Simulation summary

Calculations on Cu3SbSe4 in I-42m with r2SCAN yield a small-sphere absorption in water over the 400–700 nm range of 13 μm²/μm³ and a small-sphere absorption in water over the 700–1350 nm range of 8.4 μm²/μm³. Calculations on C19H15BrO3 in P-1, no. 2 with r2SCAN with spin–orbit coupling yield a spin splitting of the valence band of 0.00 meV, a valence-band linear Rashba/Dresselhaus spin-splitting coefficient of 0.00 eV Å, a spin-splitting energy ΔE (CB) of 0.00 meV and a k-linear conduction-band spin-splitting coefficient of 0.00 eV Å. Calculations on Ce4Cl2OS4 in Cmc21, no. 36 with r2SCAN yield a net magnetization of 0.18 T. Calculations on BaCu2EuF2Te2 in P4mm, no. 99 with r2SCAN yield a DOS effective mass m_d* of the conduction band of 0.46 m_e, an effective density of states for electrons at room temperature of 8e+18 cm⁻³, a separation between the lowest conduction band and the next one of the same spin of 0.51 eV, a hole density-of-states effective mass of 46 m_e, an effective valence band density of states (300 K) of 7.9e+21 cm⁻³ and a valence-band separation E_v1 − E_v2 within the VBM spin channel of 0.00 eV. Calculations on LaRuSn2 in Cmcm, no. 63 with r2SCAN yield a plasma frequency of 3.17 eV, a Fermi velocity v_F (rms) of 4.31 ×10⁵ m/s, an interconnect figure of merit ρλ of 22.5 ×10⁻¹⁶ Ω m², an ω_p,min of 2.59 eV, a largest principal plasma frequency of 3.99 eV and a resistivity–mean free path product along the best axis of 14.6 ×10⁻¹⁶ Ω m². Calculations on ZrRh4Sn6 in I-42m with r2SCAN yield a theoretical E_g^SOC of 0.00 eV. Calculations on O5Rb2Si2 in C2/c, no. 15 with r2SCAN yield a hole effective mass along a direction 9° from [101] of 3.5 m_e and a hole effective mass along a direction 12° from [10−1] of 19 m_e. Calculations on CaS4Sn2 in Ama2, no. 40 with r2SCAN+rVV10 yield a conduction-band effective mass of 0.49 m_e.